Calculated properties

crystal & theory & enthalpy of formation [eV atom⁻¹] \\
\hline
post-perovskite RuCaO$_{3}$ & optB88-vdW & -2.21 \\